Calculated properties

Within r²SCAN, mercury sulfide (Pmn21) is found to have a median photon energy of the optical transitions of 4.064 eV.
Within GAM, Cd2GeSe4 (Fmm2) is found to have a median photon energy of the optical transitions of 4.742 eV.
Within LAK, SnSTe (P21/c) is found to have a median photon energy of the optical transitions of 4.748 eV.
TlLaCu2Cl6 (R-3) was studied in HSE, where its median photon energy of the optical transitions equals 9.550 eV.
Within GGA-PBEsol, Al3PAs2 (I-4m2) is found to have a median photon energy of the optical transitions of 4.325 eV.
MgAlGaGeN4 (Ima2) was studied in r²SCAN, where its median photon energy of the optical transitions equals 8.103 eV and its mixing energy relative to MgGa2GeN4 and MgAl2GeN4 in the Amm2 structure equals 0.164 meV per atom.
Within HSE, RbTl2NbSe4 (I-42m) is found to have a median photon energy of the optical transitions of 5.068 eV.
Within MGGAC, AgLiCdSiS4 (I-4) is found to have a median photon energy of the optical transitions of 7.443 eV.
Within r²SCAN, Bi2YInO6 (Pc) is found to have a median photon energy of the optical transitions of 6.739 eV and a mixing energy relative to BiInO3 and BiYO3 in the Pna21 structure of 5.081 meV per atom.
Within HSE, RbAlSe2 (C2/c) is found to have a median photon energy of the optical transitions of 7.500 eV.
Within GGA-PBEsol, Sn2PbGe2STe4 (P1) is found to have a median photon energy of the optical transitions of 1.518 eV and a mixing energy relative to Sn2Ge3STe4 and Sn2Pb3STe4 in the Cm structure of -0.031 meV per atom.
Mg8N4H3F (R-3m) was studied in GGA-PBEsol, where its median photon energy of the optical transitions equals 5.625 eV.